DFT results

* MgV2Ni9 (space group P4/mmm): r2SCAN meta-GGA electron occupation of the 3d subshell per vanadium atom 3.9, EF-referenced center of mass of the occupied V 3d partial DOS -3.14 eV, electron occupation of the 3d subshell per nickel atom 8.9, EF-referenced center of mass of the occupied Ni 3d partial DOS -2.44 eV
* BaIn6Sn (space group P4/mmm): r2SCAN meta-GGA unscreened intraband plasma energy 4.96 eV, minimum Drude plasma frequency over polarization directions 2.38 eV, lowest bulk plasmon energy 10.77 eV, LSPR quality factor −ε′/ε″ (λ = 633 nm) 0.14, solar absorptance at zero transmittance 33 %, luminous transmittance T_lum for a 10 nm thin film 16 %
* Ba5Al5Sb (space group P-6m2): r2SCAN meta-GGA volume-normalised absorption cross-section of a small spherical particle in water over 400–700 nm 16 μm²/μm³, volume-normalised absorption cross-section of a small spherical particle in water over 700–1350 nm 4.5 μm²/μm³
* Mg6PtAg2 (space group P-3m1): r2SCAN meta-GGA shortest Mg–Pt bond length 2.64 Å, shortest Mg–Ag bond length 2.76 Å
* La4AsS2 (space group Cmcm): r2SCAN+rVV10 electron occupation of the 4p subshell per arsenic atom 3.7, EF-referenced center of mass of the occupied As 4p partial DOS -2.78 eV, electron occupation of the 3p subshell per sulfur atom 4.4, EF-referenced center of mass of the occupied S 3p partial DOS -4.64 eV
* Ag(O2)2F (space group C2/m): r2SCAN+rVV10 electron density-of-states effective mass 2.3 m₀, electron effective density of states (Nc) at 300 K 8.9e+19 cm^-3, gap to the next-higher conduction band in the same spin channel 0.44 eV, effective mass (holes) 1.8 m₀, DOS effective mass m*_DOS (holes) 2.6 m₀, hole effective density of states (Nv) at 300 K 1.1e+20 cm^-3
* AgCoScCl6 (space group P-31c): r2SCAN+U E_f -1.6 eV atom⁻¹
* Co2HfNb4Se12 (space group C2/m): r2SCAN+rVV10 electron occupation of the 3d subshell per cobalt atom 7.8, EF-referenced center of mass of the occupied Co 3d partial DOS -1.91 eV, electron occupation of the 5d subshell per hafnium atom 2.8, electron occupation of the 4d subshell per niobium atom 4.1, electron occupation of the 4p subshell per selenium atom 4.3, EF-referenced center of mass of the occupied Se 4p partial DOS -3.28 eV
* LaPdAl (space group P-62m): r2SCAN meta-GGA (remark: metallic, and in good metals electrons carry most of the heat) B/G 2.49, P-wave velocity VP 4.28 km/s, transverse acoustic velocity 2.19 km/s, average sound velocity 2.45 km/s, T_Debye 260 K, glass limit of κ_lat 0.61 W m⁻¹ K⁻¹
* La4Y3ScTe8 (space group R-3m): r2SCAN+rVV10 average volume per atom 31 Å³/atom
* BiScGeO5 (space group C2/c): r2SCAN meta-GGA electron effective mass m* 1.00 m₀
* CaIrPdSn2 (space group P4/nmm): r2SCAN meta-GGA imaginary dielectric function ε2 (interband only) at 0.5 eV 74, imaginary dielectric function ε2 (interband only) at 0.75 eV 58, imaginary dielectric function ε2 (interband only) at 1 eV 41, imaginary dielectric function ε2 (interband only) at 1.25 eV 26, imaginary dielectric function ε2 (interband only) at 1.5 eV 17, imaginary dielectric function ε2 (interband only) at 2 eV 8.9
* RbLiUCl5 (space group C2/c): r2SCAN+U site-resolved magnetic moment (U) 2.72 μB
* ZrBr2Cl2 (space group P2/c): r2SCAN+rVV10 Zr-site Vzz -2.01 ×10²¹ V/m², η of the EFG at Zr 0.26, absolute value of the nuclear quadrupole coupling constant of zirconium 8.53 MHz, maximum zirconium nuclear quadrupole resonance (NQR) frequency 2.53 MHz, Br-site Vzz 9.06 ×10²¹ V/m², η of the EFG at Br 0.59
* PuMnRuSi2 (space group I-4m2): r2SCAN meta-GGA electron occupation of the 6d subshell per plutonium atom 2.6, EF-referenced center of mass of the occupied Pu 6d partial DOS -3.30 eV, electron occupation of the 5f subshell per plutonium atom 5.3, EF-referenced center of mass of the occupied Pu 5f partial DOS -1.05 eV, electron occupation of the 3d subshell per manganese atom 5.6, EF-referenced center of mass of the occupied Mn 3d partial DOS -2.73 eV
* NiB4 (space group Cm): r2SCAN meta-GGA electron occupation of the 3d subshell per nickel atom 8.7, EF-referenced center of mass of the occupied Ni 3d partial DOS -2.37 eV, electron occupation of the 2p subshell per boron atom 2.5, EF-referenced center of mass of the occupied B 2p partial DOS -6.31 eV
* Ta3Rh5 (space group Cmmm): r2SCAN meta-GGA average QTAIM atomic volume of Ta 13.0 Å^3, average QTAIM atomic volume of Rh 16.5 Å^3
* skutterudite Sn3Ir2Te3: r2SCAN+rVV10 shifted to the HSE06 gap n∞ 3.84, ε_inf 14.7, refractive index at a wavelength of 589 nm 4.93, static electronic birefringence 0.005, Δn at 589 nm 0.034, direct absorption onset at α = 1 μm⁻¹ 1.25 eV
* CsHgScF6 (space group P312): HSE06 hybrid DFT computed Eg (direct) 5.43 eV, computed energy gap including spin-orbit interaction 5.30 eV, computed Eg^dir (with SOC) 5.30 eV
* BaCr5S8 (space group C2/m): r2SCAN meta-GGA PDOS(EF) of barium 5d orbitals per eV per atom of Ba 0.19, PDOS(EF) of chromium 3d orbitals per eV per atom of Cr 0.98, PDOS(EF) of sulfur 3p orbitals per eV per atom of S 0.26
* MgMnSn (space group Pnma): r2SCAN meta-GGA average Bader charge of Mg 1.54 e, average Bader charge of Mn 0.26 e, average Bader charge of Sn -1.80 e
* Hf6AlBi2 (space group P-62m): r2SCAN meta-GGA unscreened intraband plasma energy 1.57 eV, minimum Drude plasma frequency over polarization directions 0.95 eV, lowest bulk plasmon energy 17.31 eV, solar absorptance at zero transmittance 46 %, luminous transmittance T_lum for a 10 nm thin film 20 %, hyperbolic window width 0.00 eV
* Ba5LaIn6 (space group Immm): r2SCAN meta-GGA unscreened intraband plasma energy 2.76 eV, minimum Drude plasma frequency over polarization directions 2.25 eV, lowest bulk plasmon energy 9.41 eV, LSPR quality factor −ε′/ε″ (λ = 633 nm) 0.38, solar absorptance at zero transmittance 41 %, luminous transmittance T_lum for a 10 nm thin film 30 %
* Mg5ZrRh6 (space group Cmmm): r2SCAN meta-GGA reflectivity at 450 nm 51 %, reflectivity at 550 nm 54 %, reflectivity at 633 nm 55 %, reflectivity at 650 nm 55 %
* SrTe2 (space group C2/c): HSE06 hybrid DFT computed VBM–CBM gap 0.7 eV
* Mg4Ir3Cu (space group I4/mmm): r2SCAN meta-GGA colour parameter L* 83, colour parameter a* 0.00, colour coordinate b* 6, CIELAB chroma C* 6
* Sr3Ag4Ge4 (space group Immm): r2SCAN meta-GGA computed VBM–CBM gap 0.0 eV
* BaSrPd2Tl4 (space group Amm2): r2SCAN meta-GGA plasma energy 3.95 eV, rms electron group velocity at EF 5.82 ×10⁵ m/s, resistivity–mean free path product (ρλ) 19.7 ×10⁻¹⁶ Ω m², ħω_p,min 3.67 eV, ħω_p (max) 4.19 eV, product of resistivity and electron mean free path along the most favourable axis 17.3 ×10⁻¹⁶ Ω m²
* Ca2Pt2Au (space group Immm): r2SCAN meta-GGA N(EF) with SOC 0.32 per eV per atom
* Ba2Pt6SnAs (space group C2/m): r2SCAN meta-GGA average volume per atom 23 Å³/atom
* NbW2Mo (space group F-43m): r2SCAN meta-GGA B0 272 GPa
* Na2LiCrH6 (space group Fm-3m): r2SCAN meta-GGA shortest Cr–H bond length 1.72 Å, shortest Li–H bond length 1.94 Å, shortest Na–H bond length 2.59 Å